{"formula": "Al2Ge2Na", "sg": "No. 164", "xc": "PBEsol", "logarithmic average phonon frequency ω_log [meV]": 10.0, "London magnetic penetration depth of the defect-free crystal [nm]": 64, "intrinsic coherence length ξ0 [nm]": 475, "superconducting gap anisotropy on the Fermi surface [%]": 42, "electron–phonon coupling constant times mean square phonon energy [meV²]": 200}